According to AMSET without the carriers' screening of phonons (r²SCAN's bands fitted to HSE06's, with spin-orbit coupling), K2AsP (P212121) (temperature: 600, bands: hse06, carriers: electrons, doping: 19) has a Seebeck coefficient calculated with AMSET at 600 K and an electron concentration of 10¹⁹ cm⁻³ of -355 uV/K, a maximum n-type power factor at 600 K (AMSET) of 3.5 μW/(cm K²), an AMSET power factor at 600 K and optimal electron doping along the most favourable axis of 8.7 μW/(cm K²), a ratio of the maximum n-type power factor along the best axis to the worst-axis power factor at the same carrier concentration (AMSET, 600 K) of 24.5 and a peak n-type ZT at 600 K with an assumed lattice thermal conductivity of 0.18.
At the strained cells' levels (r²SCAN, without spin-orbit coupling) level, Ba4In2Te2Se5 (P4/mbm) shows a hole deformation potential of 0.5 eV.
At the DFT (r2SCAN) level, Hf6Tl2O (Fm-3m) shows a ΔEf of -0.57 eV atom⁻¹.
According to r²SCAN+rVV10, NaMgP7 (P213) has a ΔEf of -0.32 eV atom⁻¹.
At the r²SCAN with the coupling to phonons level, Ti4NbN5 (I4/m) (spin-orbit: if heavy) shows a r2SCAN electronic specific heat coefficient γ, including any spin-orbit correction of 15.59 mJ/(mol K²).
At the DFT (r2SCAN) level, Nb2CoB2 (Immm) shows a cell volume per atom of 11.1 A^3/atom.
At the DFT (r2SCAN) level, Mg3In2B2 (R-3m) shows a calculated density of 4.58 g/cm^3, a formation energy ΔEcp relative to the most competing phases of 48 meV/atom, an energy of cohesion of 3.29 eV atom⁻¹ and a density of states at the Fermi energy of 0.29 per eV per atom.
According to r²SCAN+rVV10, SnSb2 (P6/mmm) has a calculated density of 7.18 g/cm^3, an energy of cohesion of 2.87 eV atom⁻¹ and a density of states at the Fermi energy of 0.523 per eV per atom.
At the DFT (r2SCAN) level, Cs2RbGaOS2 (P21/c) shows a cell volume per atom of 31.4 A^3/atom.
According to DFT (r2SCAN), NH4GeBO4 (Pna21) has a calculated density of 3.10 g/cm^3, a formation energy ΔEcp relative to the most competing phases of 0 meV/atom and an energy of cohesion of 4.60 eV atom⁻¹.
At the r²SCAN+U level, KV4O9 (Pc) (remark: the magnetic order is undecided) shows a highest magnetic moment on any atom of 0.68 μB and a Js of 0.06 T.
According to r²SCAN+U, CsTaW6SbO24(NO2) (R3) has a cell volume per atom of 15.3 A^3/atom.
According to hybrid DFT (HSE06), CaMg18BeSe19S (P3m1) has a theoretical minimum direct band gap of 1.77 eV.
At the DFT (r2SCAN) level, Sc2AlB6 (P6/mmm) (spin-orbit: if heavy) shows a 300 K resistivity of 8-nm-wide square nanowires from r2SCAN, corrected for spin-orbit interaction where applicable of 18.8 uOhm cm.
At the DFT (r2SCAN) level, Nd2PdPtO5 (Pm) shows a ΔEf of -2.34 eV atom⁻¹.
At the r²SCAN+U level, Ca2VO4(O2) (P21/c) shows a highest magnetic moment on any atom of 0.31 μB, a Js of 0.00 T and an energy by which FM order is favored over the best competing order of -6 meV per magnetic atom.